Computed values

With r2SCAN meta-GGA, we obtain for the Mn_Hf defect in monoclinic HfO2 (P2_1/c, #14) a closest manganese–oxygen distance, charge state +1 of 1.86 Å and a Mn dopant offset from the lattice site at q = +1 of 0.31 Å.